Calculated properties

When Ti3TeSe6 (P-3m1) is calculated with DFT-r2SCAN, the magnon bandwidth is 188 meV.